Compound & Symmetry & Method & Average nearest-neighbor distance at the 6-coordinate Ni site [Å] \\
\hline
NiGe$_3$Se$_2$Te$_2$ & Cm, no. 8 & DFT-PBEsol & 2.589 \\
Ta$_2$NiPdAl$_2$ & C2/m, no. 12 & DFT (r2SCAN) & 2.480 \\